1. La$_3$Mg$_2$In (#123): r2SCAN meta-GGA real part of the relative permittivity at 633 nm -3.3, imaginary part of the dielectric constant at a wavelength of 633 nm 19